Simulation summary

Si(100)-p(2×2) (clean, buckled dimers), C atom (bonded to H, 2 C and Co; one of 4 alike) of intact adsorbed CoCp(CO)2, adsorbate coverage of 0.85 per nm² by HSE06 ΔSCF on r²SCAN+rVV10 geometries (remark: not checked against measurements; partly dissociated, with a bond stretched by over 18%; less sure, as electrons probably drifted into a level that the hole pulls down) => core-level C 1s binding-energy shift (relative to C bonded to H, 2 C and Co in gaseous CoCp(CO)2) -1.34 eV
cubic C in Fd-3m, cubic, O on C's site at the Lomer edge dislocation, Burgers vector 1/2⟨110⟩, line along ⟨110⟩, glide plane (001), core structure: 5/7 ring, one defect per 10.1 Å of line by HSE06 on r²SCAN geometries (remark: the same calculation in r2SCAN missed its lab check in Si; the crystal between the cell's cores is strongly sheared) => dislocation binding energy of the defect with charge 0, positive if attractive 4.34 eV, dislocation binding energy of the defect with charge +1, positive if attractive 3.06 eV, dislocation binding energy of the defect with charge -1, positive if attractive 5.15 eV
amorphous phase of HfSiO4, reaction Hf-O + CH3OH → Hf-OCH3 + H-O of one molecule with one Hf-O bond, for one reaction site picked to give a low-energy transition state, where O joining 1 Si and 1 Hf at 164° is displaced from Hf bonded to 6 O, breaking a 2 Å bond by PBE0-D3(BJ) on r²SCAN+rVV10 geometries (remark: the same calculation in r2SCAN+rVV10 missed its lab check on reaction energies; a learned potential made the glass; other bonds change too; the search is unsure in glasses with a metal) => E(product) − E(empty glass) − E(free molecule) -0.96 eV
amorphous gallium zinc oxide with an atomic Ga:Zn ratio of 5:1, Ga atom (bonded to 5 O; 3.25 Å from the defect) at interstitial H (charge -1; as H on metal; nearest metals Ga at 1.6 Å, Zn at 2.2 Å, Zn at 2.8 Å, Ga at 2.9 Å and Ga at 3.0 Å) by r²SCAN (remark: not checked against measurements; a learned potential made the glass; usually not the lowest form at this charge; without the cell's charged background, about 0.2 eV higher per unit of positive charge; with the core hole its sign may differ) => initial-state Ga 1s core-level binding energy shift relative to the Ga average in the defect-free film 0.06 eV, initial-state Ga 1s core-level shift (CLS) from the same atom's binding energy in the pristine structure 0.11 eV
short-circuited Pt(001)/BaTiO3(001)/Pt(001) capacitor with a tetragonal P4mm film, 17 cation planes thick, ending in TiO2, fcc Pt strained to fit the film, abrupt single-domain model, with Sn in place of all the outermost cations at its top interface, polarized toward the top interface, at the interface that the polarization points away from by r²SCAN+rVV10 (remark: not checked against measurements) => d(outermost film cations–first electrode plane) 2.18 angstrom, interface-plane rumpling on the electrode side 0.00 angstrom, areal charge density σ of the nearer electrode half from Bader analysis 0.62 e/nm², avg. Bader charge, outermost film O -1.14 e, signed distance from the film's outermost cation plane to its outermost oxygen atom (outward positive) 0.08 angstrom
gaseous SbMe2(NEt2), name: (diethylamido)dimethylantimony by binary-encounter-Bethe (BEB) theory on Hartree-Fock orbitals with an ωB97M-V threshold (remark: not checked against measurements) => electron energy at which the ionization cross section peaks 70 eV
amorphous Ga2O3, O atom (bonded to 3 Ga at 1.83 to 2.01 Å) (the 3rd highest in coupling of 5 such), defect-free, quenched sample 6 by HSE06 on r²SCAN geometries (remark: such values missed their lab check; a learned potential made the glass) => NQCC C_Q for ¹⁷O 5.85 MHz
am-SiO2 with a surface F concentration of 4.1 at./nm², Hf atom (bonded to 4 F, and to 2 O of the surface) of intact adsorbed HfF4, adsorbate coverage of 0.69 per nm² by PBEsol ΔSCF on r²SCAN+rVV10 geometries (remark: not checked against measurements; one small patch, and a learned potential made the glass; the surface is metastable, as it has a lower form; less sure for a transition metal in a compound) => ΔBE(Hf 4f7/2) vs. gas-phase HfF4 (reference Hf bonded to 4 F) -1.38 eV
bare Al(111), ordered monolayer of the alkyne C6H10 (R-C≡CH → RCC* + ½ H2, R = butyl), 4.84 molecules per nm², 1 per cell by BEEF-vdW on rev-vdW-DF2 geometries (remark: not checked against measurements; a thicker slab binds a little more weakly) => ΔE_rxn per molecule (vs uncoated surface + gas, negative if favourable) -0.59 eV
gaseous GaMe(NMe3), name: methyl(trimethylamine)gallium by G0W0@ωB97X-D3(BJ)//ωB97X-D3(BJ) (remark: not checked against measurements) => binding energy of occupied level 2 counted down from the HOMO, degenerate levels counted once 9.5 eV, binding energy of occupied level 3 counted down from the HOMO, degenerate levels counted once 12.1 eV, binding energy of occupied level 4 counted down from the HOMO, degenerate levels counted once 12.9 eV, binding energy of occupied level 5 counted down from the HOMO, degenerate levels counted once 13.5 eV, binding energy of occupied level 6 counted down from the HOMO, degenerate levels counted once 13.8 eV, binding energy of occupied level 7 counted down from the HOMO, degenerate levels counted once 14.6 eV
amorphous indium gallium oxide with an atomic In:Ga ratio of 1:2, Ga atom (bonded to 5 O; 3.50 Å from the defect) at an O vacancy (charge +2; the missing O was bonded to 1 In and 2 Ga; nearest metals Ga at 2.1 Å, Ga at 2.2 Å, In at 2.9 Å, In at 3.3 Å and Ga at 3.4 Å) by LAK on r²SCAN geometries (remark: such values missed their lab check; a learned potential made the glass) => ⁷¹Ga quadrupole coupling constant (C_Q) 3.0 MHz
θ-CuAl2(001)/WC-type TaN(0001) coincidence interface with Al and Ta terminations respectively, Si on an Al site, 1 solute per 1.08 nm², 3:15 surface unit cell match, twist angle 15°, TaN strain 0.1% and -3.7% by r²SCAN (remark: this method missed its lab check; an idealized interface, with no sites tried inside the TaN; may depend strongly on the coverage; the host has moments that may be an artifact; the conductor would break within itself first; the fracture surfaces are metastable) => effect of solute on work of separation, per solute atom, Rice-Wang (positive = cohesion-enhancing, negative = embrittling), CuAl2-side fracture surface carrying the solute -0.12 eV, solute-induced change in the work of separation per unit area, with the solute left on the CuAl2 fracture surface -0.02 J/m^2
HCOOH on amorphous HfO2 bearing 6.7 nm⁻² F, molecular adsorbate, areal density 0.84 nm⁻² by r²SCAN+rVV10 (remark: one small patch, and a learned potential made the glass; the surface is metastable, as it has a lower form; at best metastable, as a reacted form is lower in r2SCAN+rVV10; a bond of the surface opens) => net QTAIM charge of the adsorbate 0.05 e, adsorption-induced change in vacuum level, ΔE_vac -0.03 eV
Cu2Al3 in P-3m1, free-standing 0.82 nm thick (11-20) film, 4 atomic layers by r²SCAN (remark: this method missed its lab check on elements' work functions) => WF 4.59 eV
molecular H2 trapped interstitially in an amorphous In/Ga/Zn oxide, In:Ga:Zn = 2:2:1, averaged over void-adjacent sites by DD-PBE0 + transition-state theory with r²SCAN prefactors (remark: a learned potential made the glass; not checked against measurements) => decimal logarithm of the lowest-barrier H2 hopping rate per second at 100 °C, charge 0 4.1, decimal logarithm of the lowest-barrier H2 hopping rate per second at 250 °C, charge 0 6.5, decimal logarithm of the lowest-barrier H2 hopping rate per second at 400 °C, charge 0 7.9
β-Si3N4(0001) with NH2 and NH coverages of 6.0 and 6.0 nm⁻², etch step (*N)2(*NH)SiF + HF(g) + MeOH(g) → (*N)2SiF2···*NH2 + CH3OH(g) (HF adding across the Si-N back bond (to *NH), with MeOH as the proton's relay), A_cell = 1.50 nm² by r²SCAN+rVV10 => highest occupied level of the slab relative to the vacuum level before reaction -4.42 eV, vacuum-aligned LUMO level of the starting slab -0.56 eV, vacuum-referenced energy of the slab's highest occupied state after reaction and desorption of any volatile product -4.48 eV, slab LUMO energy vs. vacuum after reaction, with any gas-phase product removed -0.70 eV